MgBe2P2 [P-3m1]
functional: diffusion Monte Carlo on cohesion (with LDA's fixed nodes, against r2SCAN+rVV10)
DMC correction to the cohesive energy: -0.38 eV/atom